formula  symmetry  theory  result
monoclinic C₆H₂CdN₂O₄  P2₁/c  r²SCAN+rVV10  mean electron effective mass 4.60 m_e
orthorhombic InZn₂Ag₃  Pmmn  DFT (r2SCAN)  wavelength (dip in reflectance) 740 nm; reflectance (dip in reflectance) 69 %